- Au₇Ag₅ (space group C2/m): PBEsol lowest optical phonon frequency at Γ (imaginary shown as negative) 43.85 1/cm
- HgZn₂S₃ (space group Cm), As dopant on a S site (next to 2 Hg and 2 Zn), 1 of 15 replaced: GAM total spin moment per cell 0.999 μB, maximum spin magnetic moment on a single atom 0.218 μB
- Ti₂In (space group P6₃/mmc), neutral C at an interstitial site, calculated in a cell of 36 atoms: PBEsol density of states N(E) averaged over approximately EF ± 0.4 eV 1.190 states/eV per atom
- La₂Fe₂Al₂C (space group C2/m), (010) surface, 10.5-Å-thick slab: r²SCAN density of states N(E) averaged over approximately EF ± 0.2 eV 0.701 states/eV per atom
- L21 ScNi₂Al: PBEsol formation energy -0.64 eV atom⁻¹
- ScRuPtSn (space group I4̄m2), (100) surface, 6.4-Å-thick slab: PBEsol E_surf 1.78 J m-2
- CrIr (space group P-6m2), (11-20) surface, 6.6 Å film: TM E_surf 3.73 J m-2
- CdZnO₂ (space group P1): MACE-MPA-0 (machine-learned potential) mean atomic volume 14.5 Å³ per atom